Calculations on gaseous VF5⁺ (doublet, cation of: vanadium pentafluoride) with ωB97X-D3(BJ) yield a shortest V-F distance (center to ligand) of 1.646 Å, a longest V-F distance (center to ligand) of 2.819 Å, a smallest F-V-F angle of 71 degrees and a largest F-V-F angle of 179 degrees. With PBE0-D3(BJ), we obtain for gaseous [VF4]2 (remark: a ground state's spin is unsure) a shortest V-F distance (centre to ligand) of 1.703 Å, a longest V-F distance (centre to ligand) of 2.145 Å, an intrinsic atomic orbital charge on the central V of 1.79 e, a Bader charge on the central V of 2.39 e and a distance between the two central atoms of 3.181 Å.